Calculated properties

## bilayer of PtSSe (S-Pt-Se from the bottom) on GaS with its upper layer shifted 5/12 of the cell's long diagonal from AbbA AcB stacking, sites lettered from the bottom, anions in capitals, strained to a common lattice, AbbA BaC is at 1/3
r2SCAN+rVV10 results
remark: not checked against measurements
energy relative to AbbA BaC stacking: 8.46 meV per unit cell
interlayer spacing between the facing atomic planes: 3.156 Å
electrostatic potential step (vacuum above minus below): 614.9 mV

## an antiparallel bilayer of MgCl2 on GaS with its upper layer shifted 5/12 of the cell's long diagonal from AbbA AcB stacking, sites lettered from the bottom, anions in capitals, strained to a common lattice, AbbA BaC is at 1/3
r2SCAN+rVV10 results
remark: not checked against measurements
energy relative to AbbA BaC stacking: 6.15 meV per unit cell
interlayer spacing between the facing atomic planes: 3.241 Å
electrostatic potential step (vacuum above minus below): 82.3 mV

## bilayer of SnSSe (S-Sn-Se from the bottom) on GaSe with its upper layer shifted 1/6 of the cell's long diagonal from AbbA AcB stacking, sites lettered from the bottom, anions in capitals, strained to a common lattice, AbbA BaC is at 1/3
r2SCAN+rVV10 results
remark: not checked against measurements
energy relative to AbbA BaC stacking: 47.21 meV per unit cell
interlayer spacing between the facing atomic planes: 3.570 Å
electrostatic potential step (vacuum above minus below): 264.9 mV

## antiparallel bilayer of ZnCl₂ with the CdI₂ structure on top of GaS, stacking sequence AbbA AcB, sites lettered from the bottom, anions in capitals, strained to a common lattice
HSE06-D3(BJ) on r2SCAN+rVV10 geometries results
remark: not checked against measurements; sensitive to the layer spacing, which this method didn't relax
energy relative to AbbA BaC stacking: 65.55 meV per unit cell